DFT results

amorphous SiO2 film surface with an areal OH density of 4.1/nm², reaction O-H* + MoO2Cl2 → O-MoO2Cl* + HCl at a full inhibitor layer of 2,2,6,6-tetramethyl-3,5-heptanedione (enol) (bound by Hthd + OH* → C11H19O2* + H2O; 1.4 per nm²), less one molecule per cell,, 1.45 nm² surface unit cell, gas-phase pressure of 10 Pa
functional: transition-state theory on ωB97M-V//r²SCAN+rVV10
remark: not checked against measurements; one patch of a glass that a learned potential made; the slab has a lower form; with estimated vibrations
Arrhenius activation energy for reaction from the adsorbed state (400 °C): 0.67 eV
log10 of the first-order rate constant for reaction of the adsorbed species, in s⁻¹, at 400 °C: 8.2
log10(k_−1/s⁻¹) for the reverse step at 400 °C: 9.4
Arrhenius-form activation energy for release of the gaseous product from the surface at 400 °C: 0.38 eV
log10 of the desorption rate constant of the gaseous product in s⁻¹ at 400 °C: 12.8
log10 of the fraction of impinging molecules that react at 400 °C: -2.4